Calculated properties

| Compound | Case | Theory | Remark | Binding energy of the Ti 2p3/2 photoemission line (zero at the Fermi level, calibrated using one measured line) [eV] |
|---|---|---|---|---|
| clean C54-TiSi2(001) | surface Ti atom (bonded to 8 Si, and to Cl and W of the adsorbate; level with the adsorbate-free surface's top heavy atom; one of 2 alike) beside reacted WCl5 (split into Cl4W (on Si and Ti) and Cl (on Ti)), areal coverage of 0.64 per square nanometer | r²SCAN ΔSCF on r²SCAN+rVV10 geometries | its lab check passed, but had no case like this; the thin slab distorts; the surface is metastable, as it has a lower form; its calibration, in a metal, may not carry over; other products may be lower | 454.03 |
| TiN(111), with a full layer of NH in the places of the next N | surface Ti atom (bonded to 2 N, and to 3 O of the adsorbate; 1.4 Å above the adsorbate-free surface's top heavy atom) beside reacted O3 (split into HO2 (with H from the slab, on Ti) and O (on Ti)), coverage 1.08 per nm² | r²SCAN ΔSCF on r²SCAN+rVV10 geometries | its lab check passed, but had no case like this; an idealized termination; its calibration, in a metal, may not carry over; other products may be lower | 455.34 |